Simulation summary

## Al3Sc (Pm-3m), L12 structure, under a constant hydrostatic tension of 2 GPa, in tension along [100], other stresses relaxed, stress and strain counted from the hydrostatic state
DFT-r2SCAN results
remark: past the first instability in r2SCAN
distance between the Al-Al neighbours that the load stretches most (at 12.5% tensile strain): 3.074 Å
distance between the Al-Al neighbours that the load stretches most (at 15% tensile strain): 3.109 Å
distance between the Al-Al neighbours that the load stretches most (at 17.5% tensile strain): 3.144 Å
distance between the Al-Al neighbours that the load stretches most (at 20% tensile strain): 3.181 Å
distance between the Al-Al neighbours that the load stretches most (at 22.5% tensile strain): 3.220 Å
distance between the Al-Al neighbours that the load stretches most (at 25% tensile strain): 3.258 Å